HfTiSe4 [C2/m], sheet, 3 layers
functional: DFT (r2SCAN)
electron affinity: 5.46 eV

ordered W0.5Mo0.5Se2 [Pmma, no. 51], free-standing 2D crystal, number of layers: 3
functional: HSEsol
electron affinity: 3.91 eV

ZnO (100) [P42/mnm, no. 136], t_film = 8.3 Å
functional: DFT (PBE)
electron affinity: 4.43 eV
experimental value: ZnO (wurtzite, P63mc): electron affinity 4.35 eV

ordered In0.5Ga0.5Se, free-standing 2D crystal
functional: DFT (r2SCAN)
remark: doubtful
electron affinity: 3.54 eV